compound; space group; case; experiment; functional; result
Pd3Au2CuSn6; P-3m1; -; -; rSCAN; density of states within about 0.4 eV of the Fermi energy 0.352 states/eV per atom
rutile iron(II) fluoride; #136; +2% biaxial (001) strain at constant perpendicular cell length; "FeF2 (amorphous): saturation moment per atom 1.3 μB (film, approximate; saturated at high field, below 21 K, magnetization)"; HSE06; magnetic moment per atom 0.00 μ_B/atom